O vacancy with 2 Al in place of Zr and Hf beside it near the interface of orthorhombic Hf0.5Zr0.5O2(100) on amorphous SiO2, at a depth of 0.7 Å in orthorhombic Hf0.5Zr0.5O2, measured from interface 1 by HISS (remark: one site in one model; a hybrid's energy for a metal is a doubtful reference; not checked against measurements) => passivation reaction energy (negative if exothermic) exchanging atoms with fcc Al, hcp Zr and hcp Hf (Fermi level at mid-gap of orthorhombic Hf0.5Zr0.5O2) 4.55 eV